Simulation summary

## ScTi2Nb (P4/mmm)
r²SCAN results
plasma energy ħω_p: 3.20 eV
RMS Fermi velocity: 2.23 ×10⁵ m/s
ρ·λ: 11.6 ×10⁻¹⁶ Ω m²
smallest principal plasma frequency: 2.98 eV
maximum plasma energy ħω_p: 3.30 eV
resistivity scaling figure of merit ρλ for the best axis: 10.5 ×10⁻¹⁶ Ω m²

## TlSnBr₂F (P2₁/m)
r2SCAN+rVV10 results
effective electron mass in the b direction: 0.34 m_e
conduction-band effective mass at 15° from the a axis: 0.44 m_e
effective electron mass at 15° to the ab-plane normal: 0.51 m_e

## C₁₀H₁₄ClNO₃ (P2₁)
r2SCAN+rVV10 results
band gap pressure coefficient: -80.0 meV/GPa
calculated change in band gap per unit volumetric strain: 1.04 eV
calculated rate of change of the minimum vertical gap with the natural logarithm of volume: 1.14 eV
bulk modulus B: 13.0 GPa

## SrSnB2S6 (R-3)
r²SCAN results
Pugh's ductility index (B/G): 2.41
compressional wave velocity: 5.08 km/s
shear wave velocity: 2.63 km/s
mean sound speed: 2.94 km/s
T_Debye: 310 K
κL,min: 0.72 W/mK